{"formula": "MoFeNi", "sg": "P3m1", "xc": "EAM (force field)", "elastic constant C11 [GPa]": 148.6, "elastic constant C12 [GPa]": 67.92, "elastic constant C13 [GPa]": 53.65, "elastic constant C33 [GPa]": 191.6, "elastic constant C44 [GPa]": 26.77}